{"formula": "AgCdIn", "sg": "Fmmm", "xc": "SevenNet-l3i5 (machine-learned potential)", "lowest optical phonon at the zone centre (negative if imaginary) [cm⁻¹]": 35.33}
{"formula": "SnSb2Se2Te2", "sg": "R3m", "xc": "DFT-LDA", "lowest optical phonon at the zone centre (negative if imaginary) [cm⁻¹]": 40.12}
{"formula": "PtNiCu2", "sg": "C2/m", "xc": "EAM (force field)", "lowest optical phonon at the zone centre (negative if imaginary) [cm⁻¹]": 97.19}
{"formula": "VPtNi", "sg": "Imm2", "xc": "SevenNet-0 (machine-learned potential)", "lowest optical phonon at the zone centre (negative if imaginary) [cm⁻¹]": 106.6}